First-principles data

Hartree-Fock predicts that FrMnBr<sub>3</sub> [P6<sub>3</sub>/mmc, no. 194] (remark: not the ground state) has a magnetic moment of 1.00 μ_B/atom.
r2SCAN predicts that the (110) surface of BaVS3 [C2221] (17.2 Å film) has a magnetic moment of 0.20 μ_B/atom.